Computed values

## GaN with Si3N4 films on its polar faces, N atom (bonded to 3 Si at 1.74 to 1.78 Å; 2.9 Å from the defect's centre; 4.2 Å into the amorphous Si3N4 from the interface at the Ga face (0001) of GaN) at an N vacancy (charge 0; spin moment 1 μB; 5.1 Å into the amorphous Si3N4 from the interface at the Ga face (0001) of GaN) in a stack
HSE results
remark: one small model of the interface; includes a wider rearrangement of the stack; atoms move off their sites
intrinsic-atomic-orbital (IAO) charge of N (ground state): -1.10 e

## alpha-quartz SiO2, K interstitial (K_i), lowest formation energy configuration for each q
DD-r2SCAN results
remark: depends on the cell's size; not checked against measurements
lowest principal value of the elastic dipole (positive if it expands the crystal) (charge +1, Fermi level at the valence band top): 4.7 eV
middle principal value of the elastic dipole (positive if it expands the crystal) (charge +1, Fermi level at the valence band top): 4.9 eV
highest principal value of the elastic dipole (positive if it expands the crystal) (charge +1, Fermi level at the valence band top): 11.5 eV